First-principles data

[HSE] Ge7Si9 [P1, triclinic], (1-20) surface, outermost layer Ge4Si4, subsurface Ge3Si5, from the bulk band edges: IP = 5.0 eV
[r2SCAN+rVV10] AgAl3As2Te2 [P-4m2], (001) surface, ending in half a plane of Ag over Te, from the bulk band edges: IP = 4.5 eV
[r2SCAN+rVV10] GdRbTe4 [P4/nbm, tetragonal], (101) surface, outermost layer Te, subsurface Te and RbGd, from the bulk band edges: IP = 3.9 eV
[HSE] Al2AsP [P-4m2, tetragonal], (100) surface, outermost layer AlP, subsurface AlAs, from the bulk band edges: IP = 5.9 eV